Calculated properties

compound  system  theory  remark  mean energy of the second-lowest majority-spin Ce f level in the conduction band (above the valence band edge) [eV]  bottom of the second-lowest majority-spin Ce f level in the conduction band (above the valence band edge) [eV]  top of the second-lowest majority-spin Ce f level in the conduction band (above the valence band edge) [eV]  filling of the second-lowest majority-spin Ce f level in the conduction band [%]  share on Ce of the second-lowest majority-spin Ce f level in the conduction band [%]
Zn2SnO4 (P4122) with Ce on 6.25% of the Zn sites (1.5×10²¹ cm⁻³)  periodic array of neutral dopants, site beside 4 O, at the undoped r2SCAN lattice, site symmetry 2, no spin-orbit coupling  TASK on r²SCAN geometries  not checked against measurements  4.86  4.58  5.17  0.0  92